DFT results

Within r²SCAN ΔSCF on r²SCAN+rVV10 geometries, a surface O atom (bonded to H and 2 Hf, and to W of the adsorbate; donating an H bond to O; 0.5 Å below the adsorbate-free surface's top heavy atom) beside the adsorbed product of the step W(CO)6 → W(CO)5* + CO on surface-hydroxylated m-HfO2(-111) (2.3 OH_t and 2.3 OH_br per nm²) (coverage 0.76 per nm²) (remark: its lab check passed, but had no case like this; the product may have lower forms) is found to have a BE(O 1s) relative to E_vac of the surface prior to adsorption (single-line experimental calibration) of 536.62 eV, an O 1s core-level shift with respect to the substrate line of 1.42 eV, an O 1s BE shift from the substrate line (initial-state part only) of 0.96 eV and a core-hole screening contribution to the O 1s BE shift relative to the substrate signal of 0.46 eV.

Within r²SCAN ΔSCF on r²SCAN+rVV10 geometries, a surface O atom (bonded to 2 Zr, and to In of the adsorbate; level with the adsorbate-free surface's top heavy atom) beside intact adsorbed InMe3 on ZrO2(-111) (monoclinic, clean surface) (coverage 0.75 per nm²) (remark: its lab check passed, but had no case like this) is found to have a BE(O 1s) relative to E_vac of the surface prior to adsorption (single-line experimental calibration) of 534.52 eV, an O 1s core-level shift with respect to the substrate line of -0.63 eV, an O 1s BE shift from the substrate line (initial-state part only) of -0.70 eV and a core-hole screening contribution to the O 1s BE shift relative to the substrate signal of 0.07 eV.

Within r²SCAN ΔSCF on r²SCAN+rVV10 geometries, an O atom (in F4HO2W; bonded to O and W) of the adsorbed product of the step O-WF5* + H2O2 → O-WF4(OOH)* + HF (earlier: WF6 binds at O-H and loses F as HF) on α-cristobalite SiO2(101) with 4.9 single silanols per nm² (coverage 0.61 per nm²) (remark: its lab check passed, but had no case like this; the product may have lower forms; less sure, as electrons probably drifted into a level that the hole pulls down) is found to have a BE(O 1s) relative to E_vac of the surface prior to adsorption (single-line experimental calibration) of 539.45 eV, an O 1s core-level shift with respect to the substrate line of 1.48 eV and a core-hole screening contribution to the O 1s BE shift relative to the substrate signal of -0.94 eV.

Within HSE06 ΔSCF on r²SCAN+rVV10 geometries, a surface O atom (bonded to 3 Zn, and to Zn of the adsorbate; level with the adsorbate-free surface's top heavy atom) beside the adsorbed product of the step ZnEt2 → ZnEt* + Et* on bare wurtzite ZnO(10-10) (coverage 0.75 per nm²) (remark: its lab check passed, but had no case like this; the product may have lower forms) is found to have a BE(O 1s) relative to E_vac of the surface prior to adsorption (single-line experimental calibration) of 535.33 eV and an O 1s core-level shift with respect to the substrate line of -0.05 eV.